DFT results

Formula  Space group  System  Functional  Remark  Result
ordered Zn0.5Hg0.5S0.5Se0.5  P3m1  -4.5% biaxial strain in the (10-10) plane, other dimensions held  Stillinger-Weber (force field)  -  energy relative to the unstrained cell 51.63 meV/atom; mean in-plane stress, positive in tension -8.286 GPa
NaAu3ZrTe4  P-42m  -1.2% biaxial strain in the (100) plane  PET-MAD-S 1.6 (machine-learned potential)  -  energy relative to the unstrained cell 1.584 meV/atom; mean in-plane stress, positive in tension -0.674 GPa
Ba2LaTaO6  R-3  -0.5% biaxial strain in the (11-20) plane  SevenNet-l3i5 (machine-learned potential)  doubtful: the cells may differ in a second way, such as a distortion that only some of them made, so their differences needn't come from the stated change  energy relative to the unstrained cell -0.019 meV/atom; mean in-plane stress, positive in tension -0.748 GPa
ZnTe  -  +2.25% shear strain between [110] and [001]  bond-order (force field)  -  energy relative to the unstrained cell 1.142 meV/atom; shear stress 0.592 GPa
ordered Cs0.5K0.5AuCl4  C2  +3% shear strain between [010] and [001]  r2SCAN  -  energy relative to the unstrained cell 0.737 meV/atom; shear stress 0.254 GPa
ordered Sn0.5Ge0.5Se  C2/m  -2% uniaxial strain along [0001]  r2SCAN  -  energy relative to the unstrained cell 2.111 meV/atom; uniaxial stress, positive in tension -1.306 GPa
Pt6Ag2Zn  Fmmm  +3.6% biaxial strain in the (001) plane, other dimensions held  PET-OMAD-S (machine-learned potential)  -  energy relative to the unstrained cell 50.07 meV/atom; mean in-plane stress, positive in tension 13.37 GPa
In2O3  Pbcn  +1.2% shear strain between [001] and [010]  r2SCAN  -  energy relative to the unstrained cell 0.360 meV/atom; shear stress 0.765 GPa
Pt5Ni4Co  P4/mmm  +1.8% shear strain between [110] and [001]  PET-OMat-S (machine-learned potential)  -  energy relative to the unstrained cell 1.501 meV/atom; shear stress 1.997 GPa
Sc5AlGaN7  R3m  -1.5% biaxial strain in the (0001) plane  r2SCAN  -  energy relative to the unstrained cell 8.564 meV/atom; mean in-plane stress, positive in tension -8.411 GPa
GaAl6NAs6  Cm  +2.4% uniaxial strain along [100]  PBEsol  -  energy relative to the unstrained cell 2.628 meV/atom; uniaxial stress, positive in tension 1.770 GPa
tetragonal KNbO3  -  +1% biaxial strain in the (110) plane  PBEsol  -  energy relative to the unstrained cell 1.712 meV/atom; mean in-plane stress, positive in tension 2.376 GPa
ordered Hg0.2Zn0.8S0.4Te0.6  R3m  +1% biaxial strain in the (0001) plane  BEEF-vdW  -  energy relative to the unstrained cell 1.125 meV/atom; mean in-plane stress, positive in tension 0.770 GPa
PbGe3SSe3  Cm  -0.75% uniaxial strain along [010]  r2SCAN+rVV10  -  energy relative to the unstrained cell 0.247 meV/atom; uniaxial stress, positive in tension -0.433 GPa
In4Al3Sb7  R3m  +3% biaxial strain in the (0001) plane  MACE-MPA-0 (machine-learned potential)  -  energy relative to the unstrained cell 15.52 meV/atom; mean in-plane stress, positive in tension 2.367 GPa
Pb4SnSe3Te2  R3m  -1.5% biaxial strain in the (11-20) plane  PBEsol  -  energy relative to the unstrained cell 4.212 meV/atom; mean in-plane stress, positive in tension -1.523 GPa
ScCu3O6  Cmmm  -1% uniaxial strain along [010]  SevenNet-0 (machine-learned potential)  -  energy relative to the unstrained cell 0.602 meV/atom; uniaxial stress, positive in tension -1.841 GPa
stannite Cu2ZnSiTe4  I-42m  +3% biaxial strain in the (110) plane, other dimensions held  PBEsol  -  energy relative to the unstrained cell 18.36 meV/atom; mean in-plane stress, positive in tension 3.586 GPa
B1 YN  -  -0.8% biaxial strain in the (110) plane  LDA  -  energy relative to the unstrained cell 2.270 meV/atom; mean in-plane stress, positive in tension -3.230 GPa
ordered Hg0.5Zn0.5S0.75Te0.25  R3m  -0.5% biaxial strain in the (11-20) plane  r2SCAN  -  energy relative to the unstrained cell 0.314 meV/atom; mean in-plane stress, positive in tension -0.430 GPa
TlInCl6  C2  -3.6% biaxial strain in the (001) plane  PET-OMat-S+D3(BJ) (machine-learned potential)  -  energy relative to the unstrained cell 11.69 meV/atom; mean in-plane stress, positive in tension -1.983 GPa
IF5  Cmc21  +1% biaxial strain in the (001) plane  rev-vdW-DF2  -  energy relative to the unstrained cell 0.141 meV/atom; mean in-plane stress, positive in tension 0.161 GPa
TiMoTaO6  P-31c  +1.5% uniaxial strain along [11-20]  SevenNet-0 (machine-learned potential)  -  energy relative to the unstrained cell 1.461 meV/atom; uniaxial stress, positive in tension 2.673 GPa
RhGa  P2_13  +2% biaxial strain in the (001) plane  r2SCAN  -  energy relative to the unstrained cell 9.083 meV/atom; mean in-plane stress, positive in tension 5.227 GPa